Simulation summary

Formula & System & Functional & Remark & Result \\
\hline
reaction Rh(acac)(cod)* + O* → Rh(cyclo[CCH2CH2CHCHCH2CH2CH])(acac)* + OH* on Rh(211) & acac: acetylacetonate, cod: 1,5-cyclooctadiene & r2SCAN+rVV10//rev-vdW-DF2 & this method puts whole depositions too far uphill; the slab's lower magnetic state isn't used & reaction energy E$_{rxn}$, non-interacting separate adsorbates -1.22 eV \\
CH* → C* + H* on Ni/Si-terminated NiSi(111) & - & r2SCAN+rVV10//rev-vdW-DF2 & not checked against measurements; the surface itself rearranges & reaction energy E$_{rxn}$, non-interacting separate adsorbates 0.24 eV \\
reaction CH3CH(CH3)NC(CH3)(O)NCH(CH3)CH3* → iPr-amd* + O* on Co(0001) & iPr-amd: N,N'-diisopropylacetamidinate & rev-vdW-DF2 & not checked against measurements & reaction energy E$_{rxn}$, non-interacting separate adsorbates -1.48 eV \\
Ge(001)-(2×1):H surface, apart from the reacting sites & reaction H* + Cl* → HCl(g) (recombinative desorption) at the two atoms of one dimer (Ge-H and Sn-Cl), 2.56 nm² surface cell & HSE06-D3(BJ)//r2SCAN+rVV10 with a ωB97M-V cluster correction & not checked against measurements & E$_{rxn}$ to fully separated products 2.02 eV; reaction energy ΔE before by-product desorption, products adsorbed 1.75 eV; energy of desorption of the gaseous product 0.27 eV \\
the reaction CCHCHCHO* + O* → CCHCHCO* + OH* on Ru(10-11) & - & r2SCAN+rVV10//rev-vdW-DF2 & not checked against measurements & reaction energy E$_{rxn}$, non-interacting separate adsorbates 0.07 eV \\
surface reaction IrCl3* + B* ⟶ IrCl2* + BCl* on the Ir(111) slab & - & rev-vdW-DF2 & this method puts whole depositions too far uphill; a bond is so stretched that an adsorbate may be little more than its pieces & reaction energy E$_{rxn}$, non-interacting separate adsorbates -0.92 eV \\
Al(CH$_{3}$)$_{2}$Cl* → Al(CH$_{3}$)Cl* + CH$_{3}$* on Mo(111) & - & rev-vdW-DF2 & this method puts whole depositions too far uphill & reaction energy E$_{rxn}$, non-interacting separate adsorbates 0.07 eV \\
SiCl$_{3}$_ads → SiCl$_{2}$_ads + Cl_ads on silicon-terminated TaSi$_{2}$(10-12) & - & r2SCAN+rVV10//rev-vdW-DF2 & not checked against measurements & reaction energy E$_{rxn}$, non-interacting separate adsorbates -0.32 eV \\
native oxide of Co metal (wurtzite CoO(0001) model, 5.7 bridging OH groups per nm²) & reaction Ru(tmm)(CO)3 → C7H5O3Ru* + H* (by C-H scission, and then H2O leaves to the gas, taking the surface's OH with it; Ru(tmm)(CO)3 = tricarbonyl(trimethylenemethane)ruthenium), 1.40 nm² supercell & r2SCAN+rVV10 & not checked against measurements & ΔE, separated reactants → adsorbed products, annealed surface -0.23 eV; reaction energy from the separated reactants to the separated products, with the surface annealed 1.11 eV; energy required to desorb the gaseous product 1.34 eV \\
reaction ZrCl4* + Si* → ZrCl3* + SiCl* on Si-terminated ZrSi2(021) (axes c < a < b) & - & r2SCAN+rVV10//rev-vdW-DF2 & this method puts whole depositions too far uphill & reaction energy E$_{rxn}$, non-interacting separate adsorbates -0.37 eV \\
a-HfO$_{2}$ slab with 6.7 surface OH per nm² & reaction O-[C3H9Si]* + Hf(NMe2)4 → O-Hf(NMe2)3* + [C3H9Si]NMe2 (Hf(NMe2)4 = tetrakis(dimethylamido)hafnium) at a full inhibitor layer of (diethylamino)trimethylsilane (bound by SiMe3(NEt2) + H* → SiC3H9* + C4H11N; 2.5 per nm²), 1.19 nm² supercell & optB88-vdW//r2SCAN+rVV10 & not checked against measurements; one patch of a glass that a learned potential made; other bonds change too & reaction energy before product desorption, relative to the separated reactants -0.53 eV; ΔE, separated reactants → separated products -0.20 eV \\
amorphous MoO$_{3}$ surface bearing 4.1 OH groups per square nanometer, a model of the native oxide on Mo metal & reaction O-H* + MoOCl4 → O-MoCl4(OH)*, 1.46 nm² supercell & rev-vdW-DF2//r2SCAN+rVV10 & not checked against measurements; one patch of a glass that a learned potential made & reaction energy before product desorption, relative to the separated reactants 0.03 eV \\
the reaction Ta((CH3)3CN)(N(CH3)2)3(NH3)* → Ta((CH3)3CN)(N(CH3)2)3* + NH3* on N-terminated ε-TaN(10-11) & - & rev-vdW-DF2 & this method puts whole depositions too far uphill & reaction energy E$_{rxn}$, non-interacting separate adsorbates -1.63 eV \\
clean TiN(100) surface & reaction CH3S* → CH3* + S* at a full inhibitor layer of methanethiol (bound by MeSH → CH3S* + ½ H2; 6.2 per nm²), 1.78 nm² supercell & optB88-vdW//r2SCAN+rVV10 & r2SCAN+rVV10 missed its lab check on layers' densities and losses; the products may lie far above their lowest places & ΔE$_{r}$ (products adsorbed on the surface) 1.03 eV \\
CH$_{3}$NH* → CH$_{3}$N* + H* on C49 TiSi$_{2}$(021) (Si-terminated, a < c < b setting) & - & optB88-vdW//rev-vdW-DF2 & not checked against measurements & reaction energy E$_{rxn}$, non-interacting separate adsorbates 0.02 eV \\
amorphous SiO$_{2}$ dried to 1.4 free OH per nm², with strained Si atoms exposed & reaction Ru(tmm)(CO)3 → Ru(tmm)(CO)2* + CO (Ru(tmm)(CO)3 = tricarbonyl(trimethylenemethane)ruthenium), 1.45 nm² supercell & ωB97M-V//r2SCAN+rVV10 & not checked against measurements; one patch of a glass that a learned potential made; the slab has a lower form & reaction energy before product desorption, relative to the separated reactants 0.48 eV; ΔE, separated reactants → separated products 0.64 eV; energy required to desorb the gaseous product 0.16 eV \\
decomposition of chemisorbed or physisorbed CH$_{4}$ to surface-bound CH$_{3}$ and H on Al/Rh-terminated RhAl(110) & - & RPBE//rev-vdW-DF2 & not checked against measurements & reaction energy E$_{rxn}$, non-interacting separate adsorbates 0.58 eV \\
reaction of surface-bound MoONCl with one hydrogen adatom that leaves MoON and HCl adsorbed on the Mo/N-terminated (001) face of beta-phase Mo$_{2}$N & - & RPBE//rev-vdW-DF2 & this method puts whole depositions too far uphill & reaction energy E$_{rxn}$, non-interacting separate adsorbates 2.43 eV \\
reaction Pt(CH3)2(cod)* → Pt(CH3)(cod)* + CH3* on Si-terminated PtSi(011) (axes b < a < c) & cod: 1,5-cyclooctadiene & rev-vdW-DF2 & this method puts whole depositions too far uphill & reaction energy E$_{rxn}$, non-interacting separate adsorbates -1.43 eV \\
AlH3I* + TiI3* ⟶ TiHI3* + AlH2I* step at the Al-terminated γ-TiAl (110) slab & - & rev-vdW-DF2 & this method puts whole depositions too far uphill; a bond is so stretched that an adsorbate may be little more than its pieces & reaction energy E$_{rxn}$, non-interacting separate adsorbates -0.21 eV \\
silicon (100) surface in the 2×1 reconstruction with one fluorine atom at each end of every dimer & etch step (*Si)2(*SiF)Si• + CF3I(g) → (*Si)2(*SiF)SiI + CF3(g) (the dangling bond taking I from CF3I), 1.18 nm² surface cell & HSE06-D3(BJ)//r2SCAN+rVV10 & not checked against measurements & E(separated products) − E(separated reactants) -0.71 eV; E(adsorbed products) − E(separated reactants) -0.81 eV; desorption energy E$_{des}$ of the volatile product 0.10 eV \\
amorphous SiO2 with one OH group to six Si (modelled as Si36O75H6) & reaction Si-O + H2O → Si-OH + H-O of one molecule with one Si-O bond, lowest found in a search over such bonds & r2SCAN on r2SCAN+rVV10 geometries & the same calculation in r2SCAN+rVV10 missed its lab check on reaction energies; the glass is a bond-switching model & product-state energy with the free molecule plus empty glass as the zero of energy (negative = more stable) -0.69 eV \\
Cu (111), bare & reaction [C12H28NSi]* + Hf(NMe2)4 → NMe2* + [C12H28NSi]Hf(NMe2)3* (Hf(NMe2)4 = tetrakis(dimethylamido)hafnium) at a full inhibitor layer of (dimethylamino)dimethyl(octyl)silane (bound by SiMe2(nOct)(NMe2) → SiC12H28N* + ½ H2; 1.3 per nm²), 1.48 nm² supercell & rev-vdW-DF2//r2SCAN+rVV10 & not checked against measurements & reaction energy before product desorption, relative to the separated reactants 0.53 eV \\
otherwise clean Si(001)-2×1, with its top layer of Ge & reaction SiHCl2* → SiCl2* + H* (decomposition of an adsorbed fragment; the group's H moves to a surface Ge atom that is two bonds from its site, and its Si atom bonds to a surface Ge atom that is three or more bonds from its site) at the two atoms of one dimer (Ge-SiHCl2 and Ge-H), 2.36 nm² cell & HSE06-D3(BJ)//r2SCAN+rVV10 & not checked against measurements; a bare dimer is flat rather than buckled in some state & reaction energy, E(products) − E(reactants) 1.62 eV; reaction energy to the product, at the best site found -0.36 eV \\
the reaction Al(C2H5)Cl* → AlCl* + C2H5* on Al-terminated θ-CuAl2(001) & - & rev-vdW-DF2 & this method puts whole depositions too far uphill & reaction energy E$_{rxn}$, non-interacting separate adsorbates 0.28 eV \\
bare W(110) & reaction Hf(NEtMe)4 → Hf(NEtMe)3* + NEtMe* (Hf(NEtMe)4 = tetrakis(ethylmethylamido)hafnium) at a full inhibitor layer of bis(dimethylamino)dimethylsilane (bound by SiMe2(NMe2)2 → SiC4H12N* + C2H6N*; 1.3 per nm²), 1.48 nm² cell & rev-vdW-DF2//r2SCAN+rVV10 & not checked against measurements; the inhibitors move aside, over an unknown barrier & reaction energy before product desorption, relative to the separated reactants 1.58 eV \\
Al(CH$_{3}$CH(CH$_{2}$)CH$_{3}$)3 + ScI$_{3}$ → Al(CH$_{3}$CH(CH$_{2}$)CH$_{3}$)3I + ScI$_{2}$ (all species adsorbed, Al$_{3}$Sc(111), Al/Sc termination) & - & optB88-vdW//rev-vdW-DF2 & this method puts whole depositions too far uphill; an adsorbate has partly split & reaction energy E$_{rxn}$, non-interacting separate adsorbates 1.01 eV \\
hydrogenated amorphous silicon carbonitride (SiCN:H) with 39% H (modelled as Si36N22C28H54) & reaction Si-C + HBr → Si-Br + H-C of one molecule with one Si-C bond, at one 1.91 Å bond picked as typical, with the attacked Si bonded to 1 N and 3 C, and the leaving C to 4 Si at angles of 99°, 102° and 108° to the bond & PBE0-D3(BJ) on r2SCAN+rVV10 geometries & the same calculation in r2SCAN+rVV10 missed its lab check on reaction energies; the glass is a bond-switching model; the molecule splits at another bond first & product-state energy with the free molecule plus empty glass as the zero of energy (negative = more stable) 0.27 eV \\
the reaction SiHCH3* → SiCH3* + H* on Ru/Si-terminated CsCl-type RuSi(110) & - & optB88-vdW//rev-vdW-DF2 & not checked against measurements & reaction energy E$_{rxn}$, non-interacting separate adsorbates 0.04 eV \\
reaction Ni(Me-amd)* → Ni* + Me-amd* on Al/Ni-terminated NiAl(110) precovered with 4.3 CN per nm² & 0.94 nm² cell, Me-amd: N,N'-dimethylacetamidinate & rev-vdW-DF2 & this method puts whole depositions too far uphill; the surface itself rearranges; the layer rearranges into a higher form than its reference, and a lower one may exist; the search may have missed a lower arrangement of the layer & reaction energy E$_{rxn}$, non-interacting separate adsorbates -0.51 eV \\
H/Ge(100)-(2×1) at one H per dimer atom & reaction Ge-H* + SiH3Cl → Ge-SiH2Cl* + H2, 1.28 nm² supercell & HSE06-D3(BJ)//r2SCAN+rVV10 & not checked against measurements & reaction energy before product desorption, relative to the separated reactants -0.58 eV; ΔE, separated reactants → separated products -0.50 eV; energy required to desorb the gaseous product 0.08 eV \\
decomposition of chemisorbed or physisorbed CH$_{3}$CCHCCH$_{3}$ to surface-bound CH$_{3}$CCHCCH$_{2}$ and H on Co/Si-terminated CoSi(100) & - & optB88-vdW//rev-vdW-DF2 & not checked against measurements & reaction energy E$_{rxn}$, non-interacting separate adsorbates -0.06 eV \\